Calculated properties

Task: estimate the r2SCAN result for Ho3Cu3Sb4 in I-43d (at 300 K).
Answer: frequency below which heat is carried (50%) 34 cm-1 and frequency below which heat is carried (90%) 108 cm-1

Q: What does r2SCAN give for rhombohedral SrTi(BO₃)₂ in R-3 (at 600 K)?
A: The frequency below which heat is carried (50%) is 72 cm-1 and the frequency below which heat is carried (90%) is 342 cm-1.

Task: estimate the r2SCAN+rVV10 result for tetragonal Zn₄MnTe₅ in I-4 (at 300 K).
Answer: frequency below which heat is carried (50%) 30 cm-1 and frequency below which heat is carried (90%) 67 cm-1

Task: estimate the r2SCAN result for orthorhombic GdScS₃ in Pnma (at 600 K).
Answer: frequency below which heat is carried (50%) 49 cm-1 and frequency below which heat is carried (90%) 239 cm-1

Task: estimate the r2SCAN+rVV10 result for tetragonal AlPS₄ in P-42c (at 600 K).
Answer: frequency below which heat is carried (50%) 194 cm-1 and frequency below which heat is carried (90%) 325 cm-1

Q: What does r2SCAN+rVV10 give for CdIn4Sb4Se in R3m (at 300 K)?
A: The frequency below which heat is carried (50%) is 27 cm-1 and the frequency below which heat is carried (90%) is 61 cm-1.

Q: What does r2SCAN give for GdPS4 in I41/acd (at 600 K)?
A: The frequency below which heat is carried (50%) is 29 cm-1 and the frequency below which heat is carried (90%) is 60 cm-1.

Q: What does r2SCAN give for tetragonal NiPd₃S₄ in P4₂/m (at 600 K)?
A: The frequency below which heat is carried (50%) is 56 cm-1 and the frequency below which heat is carried (90%) is 114 cm-1.

Task: estimate the r2SCAN result for monoclinic Ca₃Al₂N₄ in C2/c (at 600 K).
Answer: frequency below which heat is carried (50%) 85 cm-1 and frequency below which heat is carried (90%) 396 cm-1

Task: estimate the r2SCAN+rVV10 result for AgBiO2 in P21/m (at 600 K).
Answer: frequency below which heat is carried (50%) 34 cm-1 and frequency below which heat is carried (90%) 161 cm-1

Q: What does r2SCAN give for tetragonal CaPdF₄ in I4/mcm (at 300 K)?
A: The frequency below which heat is carried (50%) is 63 cm-1 and the frequency below which heat is carried (90%) is 184 cm-1.

Q: What does r2SCAN give for C54 TiSi2 in Fddd (at 300 K)?
A: The frequency below which heat is carried (50%) is 158 cm-1 and the frequency below which heat is carried (90%) is 287 cm-1.

Task: estimate the r2SCAN result for HgBeSe2 in Pna21 (at 300 K).
Answer: frequency below which heat is carried (50%) 23 cm-1 and frequency below which heat is carried (90%) 113 cm-1

Q: What does r2SCAN+U give for Sr6YCr(BO3)6 in R-3 (at 300 K)?
A: The frequency below which heat is carried (50%) is 55 cm-1 and the frequency below which heat is carried (90%) is 144 cm-1.

Task: estimate the r2SCAN result for Mg2CdO3 in Cc (at 600 K).
Answer: frequency below which heat is carried (50%) 55 cm-1 and frequency below which heat is carried (90%) 251 cm-1

Q: What does r2SCAN give for monoclinic RbNaTiO₃ in C2/c (at 300 K)?
A: The frequency below which heat is carried (50%) is 72 cm-1 and the frequency below which heat is carried (90%) is 448 cm-1.